TiRuAgAl (space group I-4m2) was studied in MVS, where its density of states within about 0.4 eV of the Fermi level equals 0.739 states/eV per atom.